When the gas-phase dissociative electron attachment e⁻ + SiEtCl3 → SiEtCl2 + Cl⁻ is calculated with r2SCAN-D4//ωB97X-D3(BJ) (remark: not checked against measurements), the thermochemical threshold at 0 K is 1.11 eV.